Crystal & Space group & Method & Remark & Nb$_{2}$SiSTe–Nb$_{2}$SiSSe mixing energy (P3m1 endmembers as reference) [meV per atom] \\
\hline
Nb6Si3S3Te2Se & P31m & HSE06+D3(BJ) & doubtful: it includes the strain energy of another functional's geometry & 1.453 \\